Computed values

When Rh on C's site in Si2CN4 (space group Aea2) is calculated with r2SCAN with HSE06 band edges (remark: a further charge may be stable; a charge may not be stable; the carriers may be the host's own), the lowest stable charge is -4 e.